Simulation summary

## Ge (germanium), substitutional Hg, at the measured lattice, charge -2, atom: Ge with 3 Ge at 2.42 to 2.43 Å and 1 Hg at 2.50 Å, 2.5 Å from the defect
r2SCAN results
ground-state partial charge on germanium from Bader analysis: 0.06 e
change in Ge Bader charge relative to the perfect crystal: 0.06 e